## slab model of the monoclinic HfO2 (-111) surface (P21/c, free-standing, 5 cation layers), after adsorption of 6 H2O per 44 Å² on each of the two surfaces
r²SCAN+rVV10 results
remark: not checked against measurements
longitudinal surface stress along the 6.69 Å edge of the surface cell (negative if compressive): 0.74 N/m
transverse surface stress (90° to the 6.69 Å cell axis, tensile > 0): 1.10 N/m
abs. shear surface stress (along the 6.69 Å cell axis): 0.21 N/m